HSE run on In on Hf's site near the interface of amorphous HfO2 on amorphous InGa3Zn2O8, 1.4 Å into the amorphous HfO2 from interface 2, at a site bonded to 6 O (remark: one site in one model; shallow levels aren't counted) finished: stable charge state at the a-InGa3Zn2O8 VBM = 1 e, stable charge state at the CBM of amorphous InGa3Zn2O8 = -1 e